Formula, Space group, Case, Method, Result, lab value
ordered CdSe0.5Te0.5, "P1, no. 1", -, PBEsol, lattice parameter a 4.447 Å; lattice parameter b 7.261 Å; unit cell dimension c 11.74 Å, -
PbGeCSi, P3m1, "Sb substituting for Ge, 25% Sb", PBEsol, lattice parameter a 3.843 Å; unit cell dimension c 6.408 Å; mean dopant–neighbour distance over the 3 closest atoms 2.549 Å; relative variation of the volume per atom 4.195 %, -
tantalum, -, "(001) film, about 10 Å thick", PBE, lattice parameter a 3.319 Å; avg. NN distance r_NN 2.796 Å; vertical distance between the top and bottom atoms 7.932 Å, -
CoReP, "Pnma, no. 62", -, PBE, lattice parameter a 5.625 Å; lattice parameter b 3.794 Å; unit cell dimension c 6.710 Å; density 12.81 g cm⁻³; avg. NN distance r_NN 2.221 Å; shortest interatomic contact 2.163 Å, -
GeSiO4, P21, -, PBEsol, lattice parameter a 4.999 Å; lattice parameter b 5.037 Å; unit cell dimension c 7.036 Å; density 3.087 g cm⁻³; avg. NN distance r_NN 1.665 Å; β (conventional cell) 90.21 °, -
CrSr2O4Cl, "Pbcm, no. 57", "Se_{Cl}, 1 in 4", PBEsol, lattice parameter a 6.463 Å; lattice parameter b 7.447 Å; unit cell dimension c 11.31 Å; mean dopant–neighbour distance over the 18 closest atoms 3.483 Å; relative variation of the volume per atom -0.150 %, -
ruthenium, -, -, PBEsol, lattice parameter a 2.689 Å; unit cell dimension c 4.249 Å; density 12.62 g cm⁻³; avg. NN distance r_NN 2.631 Å; shortest interatomic contact 2.631 Å, "a = 2.7, c = 4.28 Å (hcp, 298 K), density 12.3 g/cm³ (hcp, 300 K)"
gallium arsenide, -, "Se_{As}, 1 in 16", PBEsol, lattice parameter a 5.714 Å; mean dopant–neighbour distance over the 4 closest atoms 2.567 Å; relative variation of the volume per atom 1.278 %, -
MoW2N3, "P-6m2, no. 187", -, PBEsol, lattice parameter a 2.848 Å; unit cell dimension c 8.596 Å; density 13.91 g cm⁻³; avg. NN distance r_NN 2.161 Å; shortest interatomic contact 2.141 Å, -
In2Ga2PAs3, C2, -, PBE, lattice parameter a 13.13 Å; lattice parameter b 5.920 Å; unit cell dimension c 5.917 Å; density 5.044 g cm⁻³; avg. NN distance r_NN 2.487 Å; β (conventional cell) 116.6 °, -
BiNb6Sb, "Pm-3, no. 200", "Cd_{Sb}, 1 in 4", PBEsol, lattice parameter a 5.270 Å; mean dopant–neighbour distance over the 12 closest atoms 2.948 Å; relative variation of the volume per atom 0.184 %, -
Ga5AlSb6, P3m1, -, r2SCAN, lattice parameter a 4.342 Å; unit cell dimension c 21.27 Å, -